Simulation summary

HSE06 on r2SCAN+rVV10 geometries run on unsupported 8-cation-layer HfO2 (001) slab cleaved from the tetragonal P42/nmc phase, orientation given for a 3.6 × 3.6 × 5.2 Å bulk cell, each surface carrying 2 adsorbed H2O per 25 Å² (remark: not checked against measurements; it may have no barrier to the lower form; sensitive to the arrangement of H; only metastable; the k-mesh can miss a band edge) finished: ionisation potential averaged over the two faces = 7.25 eV, electron affinity referenced to the mean vacuum level of the two surfaces = 1.28 eV, calculated band gap (counting any surface states) = 5.97 eV
one-shot HSE06 on r2SCAN+rVV10 orbitals and geometries run on unsupported (110) nanosheet of 10 cation layers taken from cubic rock-salt MgO (Fm-3m), 2×2 cell, with 2 × (O replaced by 2 F) on each face per 50 Å² cell (remark: not checked against measurements; the k-mesh can miss a band edge) finished: ionisation potential averaged over the two faces = 8.17 eV, electron affinity referenced to the mean vacuum level of the two surfaces = 2.63 eV, calculated band gap (counting any surface states) = 5.54 eV